Simulation summary

the reaction CHCHCHCHC* → CHCCHCHC* + H* on Ru(10-11) by harmonic transition-state theory on optB88-vdW//rev-vdW-DF2 (remark: the same calculation in rev-vdW-DF2 missed its lab check on barriers; the saddle is mainly another motion than the bond's breaking) -> log10 of the forward rate constant in s⁻¹ (200 °C) 4.9, log10 of the forward rate constant in s⁻¹ (300 °C) 6.3, log10 of the forward rate constant in s⁻¹ (400 °C) 7.3, log10 of the backward rate constant in s⁻¹ (300 °C, per site at unit coverages) 4.6
interstitial Al atom in low-density a-SiO2, charge +2, Fermi level at the gap centre, ⟨lowest-energy site⟩ averaged over the simulation cells by r2SCAN+rVV10 on r2SCAN geometries (remark: not checked against measurements; the glass is a bond-switching model; charge or spin leaves the guest in some cells) -> solution energy (against bulk Al) 2.74 eV, solution energy (against a free Al atom) -1.00 eV
Σ29 (423)[11-2] symmetric tilt grain boundary in fcc Cu by LAK + Landauer transport (remark: the same calculation in r2SCAN missed its lab check) -> specific resistance 0.261 fΩ m², mean electron reflection probability 22.7 %, Landauer conductance per area 0.8711 ×10¹⁵ S/m²
gas-phase reaction SiCl3(CH2CH2CH3) + Si(OH)(NH2)3 → Si(NH2)3(OSiCl2(CH2CH2CH3)) + HCl, second reactant: a molecular model of a silanol on nitride; surface modeled: silicon nitride by ωB97M-V//ωB97X-D3(BJ) (remark: not checked against measurements) -> reaction enthalpy at 298 K -43.4 kJ/mol, Gibbs energy of reaction at 100 °C and 1 bar -28.0 kJ/mol, Gibbs energy of reaction at 200 °C and 1 bar -22.9 kJ/mol, Gibbs energy of reaction at 300 °C and 1 bar -17.6 kJ/mol, Gibbs energy of reaction at 400 °C and 1 bar -12.2 kJ/mol
an intermediate of the gas-phase ligand exchange NbCl5 + AlH(CH3)2 → NbHCl4 + Al(CH3)2Cl, singlet, with both the old and the new bonds by ωB97X-D3(BJ) -> Al-Cl distance (bond that the reaction forms) 2.25 Å, Al-Cl Mayer bond order (bond that the reaction forms) 0.66
otherwise Cl-saturated Si(001)(2×1), reaction GeH3CH3(g) → GeH2CH3* + H* (dissociative adsorption) at the two atoms of one dimer (bare Si and bare Si), periodic surface cell, 2.36 nm² by transition-state theory on r2SCAN+rVV10 (remark: this method missed its lab check on barriers) -> log10 of the rate of crossing the barrier in s⁻¹ (from the gas at 1 Torr, per free site, 600 °C) 4.4, log10 of the rate of crossing the barrier in s⁻¹ (from the gas at 1 Torr, per free site, 800 °C) 4.0, log10 of the rate of crossing the barrier in s⁻¹ (from the gas at 1 Torr, per free site, 1000 °C) 3.7, log10 of the rate constant of crossing the barrier in s⁻¹ (from the adsorbed state, 400 °C) 10.7, log10 of the rate constant of crossing the barrier in s⁻¹ (from the adsorbed state, 600 °C) 11.2, log10 of the rate constant of crossing the barrier in s⁻¹ (from the adsorbed state, 800 °C) 11.5
hexagonal WSe2 (2H, P63/mmc) with 12.5% Ta occupancy of the W site (2.0×10²¹ Ta atoms/cm³), layered bulk, neutral dopants in a periodic supercell, undoped r2SCAN+rVV10 lattice parameters, without SOC by r2SCAN on r2SCAN+rVV10 geometries (remark: not checked against measurements) -> calculated band gap of the undoped host 1.136 eV
amorphous SiO2 film surface with an areal OH density of 4.1/nm², bis(cyclopentadienyl)ruthenium adsorbed on a full inhibitor layer of (dimethylamino)trimethylsilane (bound by SiMe3(NMe2) + H* → SiC3H9* + C2H7N; 2.8 per nm²), simulation cell cross-section 1.45 nm² by transition-state theory on optB88-vdW//r2SCAN+rVV10 (remark: not checked against measurements; one patch of a glass that a learned potential made; the slab has a lower form; with estimated vibrations) -> Arrhenius activation energy of molecular desorption (250 °C) 0.60 eV, log10 of the rate constant of molecular desorption in s⁻¹ (150 °C) 9.1, log10 of the rate constant of molecular desorption in s⁻¹ (250 °C) 10.5, log10 of the rate constant of molecular desorption in s⁻¹ (350 °C) 11.4
Al(CH3)3_ads → Al(CH3)2_ads + CH3_ads on CuAl2(001) (θ phase, Al termination, 21.9 preadsorbed Cu/nm²), cell cross-section 1.46 nm^2 by harmonic transition-state theory on optB88-vdW//rev-vdW-DF2 (remark: the same calculation in rev-vdW-DF2 missed its lab check on clean surfaces' barriers; the surface itself rearranges; the layer rearranges into a lower form than its reference; an adsorbed state may be short-lived; the layer has a lower arrangement that the search missed; the barrier may be too high, as the path starts above the reactants' lowest state; counts from the reactant's rearranged layer; the top may be too high, as its layer is in a higher form than the reactant's; the layer is metastable) -> log10 of the forward rate constant in s⁻¹ (200 °C) 5.2, log10 of the forward rate constant in s⁻¹ (300 °C) 6.7, log10 of the forward rate constant in s⁻¹ (400 °C) 7.8
the reaction Mo(CH2CHCH2)4(g) + 6 HCHO(g) → Mo(s) + 6 C2H2(g) + 6 CO(g) + 10 H2(g) by ωB97M(2) with measured sublimation enthalpies (remark: the same calculation in ωB97M-V missed its lab check) -> reaction enthalpy at 298 K 11.60 eV
gaseous Ni(PMe3), name: (trimethylphosphine)nickel by B2GP-PLYP-D3(BJ)//ωB97X-D3(BJ) (remark: not checked against measurements; the double hybrid and the other functionals disagree; a ground state's spin is unsure) -> vertical ionization energy 6.59 eV, adiabatic ionization energy 6.50 eV, adiabatic electron affinity (the anion is in loosely held pieces) -1.07 eV
a free-standing (100) film of 6 cation layers cut from cubic (fluorite, Fm-3m) CeO2, with 2 H2O taken up on each face per 29 Å² cell by r2SCAN+rVV10 (remark: not checked against measurements) -> mean bond length of OH bound to 2 cations (at the surface) 2.37 Å, mean Bader charge of OH bound to 2 cations (at the surface) -0.63 e
cyclo[CH(SiI3)CHCHCHCH] in the adsorbed state on the silicon-terminated (10-11) facet of the hexagonal polymorph of MoSi2 by rev-vdW-DF2 (remark: this method missed its lab check) -> adsorption energy (negative if bound) -1.63 eV, formation energy (against HI(g), SiH4(g), CH4(g) and H2(g)) 2.19 eV
bare, unpassivated (100) TiN, C atom (bonded to 2 C and O, and to Ti of the surface) of intact adsorbed hexafluoroacetylacetone (enol), at a coverage of 0.86/nm² by r2SCAN+rVV10 (remark: at best metastable, as a reacted form is lower) -> shortest bond length C-C 1.46 Å, longest bond length C-C 1.50 Å, bond length C-O 1.47 Å, bond length C-Ti (to the surface) 2.33 Å, height above the adsorbate-free surface's top heavy atom 2.1 Å
NH2 over W(110) half covered by a (2×1) O adlayer in threefold hollows, undissociated, 0.88 molecules/nm² by rev-vdW-DF2 -> shortest bond from adsorbate N to surface W 2.13 Å
amorphous phase of InGaZnO4 (3 K/ps quench), Zn atom (bonded to 4 O; 3.59 Å from the defect) at interstitial H (charge -1; as H on metal; nearest metals Zn at 1.6 Å, Ga at 2.0 Å, Zn at 2.2 Å, Zn at 2.8 Å and Ga at 2.9 Å) by LAK on r2SCAN geometries (remark: such values missed their lab check; a learned potential made the glass; usually not the lowest form at this charge) -> quadrupole coupling C_Q of ⁶⁷Zn -18.0 MHz
gas-phase ion-pair formation e⁻ + butyrolactone → C4H5O2⁺ (SMILES O=C1[CH]CCO1) (rearranged) + H⁻ + e⁻, parent molecule: γ-butyrolactone by B2GP-PLYP-D3(BJ)//ωB97X-D3(BJ) (remark: not checked against measurements) -> thermochemical threshold energy at 0 K 11.92 eV
F substituting for one Ti atom at a depth of 4.2 Å in Al-terminated γ-TiAl(110), Miller indices refer to the four-atom cell, F relaxes away from the lattice site by RPBE on rescaled rev-vdW-DF2 geometries (remark: the same calculation in rev-vdW-DF2 missed its lab check on pure metals) -> substitution energy (F taken from gaseous HF minus ½ H2, Ti returned to solid Ti) 1.85 eV
gas-phase fragmentation of the TaCl(NH2)⁻ anion to Cl⁻ and neutral Ta(NH2) by ωB97M-V//ωB97X-D3(BJ) (remark: not checked against measurements; a ground state's spin is unsure) -> dissociation energy at 0 K 2.30 eV
capacitor stack at 0 V (film: wurtzite AlN (0001), both electrodes: Mo-terminated MoN (0001)), 8-cation-layer film, MoN electrodes (NiAs structure) strained to the film's lattice, monodomain, sharp interfaces by r2SCAN+rVV10 (remark: not checked against measurements) -> out-of-plane polarization in the film's middle as a share of the bulk's 101 %
OsSi [Pm-3m, #221] by RPBE (remark: not checked against measurements; uses lower magnetic states in which it wasn't relaxed) -> Schottky defect formation energy per formula unit (defects far apart) 1.93 eV, antisite pair formation energy (defects far apart) 6.58 eV, Os Frenkel pair formation energy (defects far apart) 8.84 eV, Si Frenkel pair formation energy (defects far apart) 7.04 eV
4-formula-unit SrTiO3 perovskite supercell with 1 Zr substituted for Ti, monodomain P4 phase in a (001) film, misfit strain um = -3%, pseudocubic axes a ≤ b, constant-strain conditions, T = 0 K by DFT (PBEsol) (remark: the same calculation in r2SCAN+rVV10 missed its lab check; for one orientation of the dopants; the cell is polar, so this may be a frozen ferroelectric's response; omits the quantum motion that keeps real SrTiO3 non-polar) -> mean static permittivity 66.9, static permittivity normal to the film 43.2, static permittivity along a 78.8, static permittivity along b 78.8, static permittivity along c 43.2
the gas-phase reaction Li(acnac) → Li + acnac, acnac: 4-methylamino-3-penten-2-onato by a collision-limit estimate on r2SCAN-D4//PBE0-D3(BJ) (remark: not checked against measurements) -> log10 of an upper bound on the high-pressure rate constant in s⁻¹ (200 °C) -28.7, log10 of an upper bound on the high-pressure rate constant in s⁻¹ (300 °C) -20.7, log10 of an upper bound on the high-pressure rate constant in s⁻¹ (400 °C) -15.1
polar orthorhombic (Pca21) HfO2 with B on 6.25% of the cation sites and compensating vacancies on 1.56% of the O sites, stress-free, one quasi-random Hf30B2O63 cell by hybrid DFT (HSE06) -> mean static permittivity (at fixed strain) 20.7, static permittivity along the long axis a (at fixed strain) 18.0, static permittivity along b (at fixed strain) 21.5, static permittivity along the polar axis c (at fixed strain) 22.5